Simulation summary

| formula | space group | functional | remark | surface energy per unit area [J m-2] |
|---|---|---|---|---|
| Au4K3Cs12 (3 1 0) | Im-3m | r2SCAN | - | 0.1 |
| BeFe2 (1 1 1) | I4/mcm | r2SCAN | - | 2.7 |
| GdLa2Si2 (2 1 0) | P4/mbm | r2SCAN | - | 1.1 |
| AlAgS2 (10-11) | P3m1 | r²SCAN+rVV10 | may be polar | 0.7 |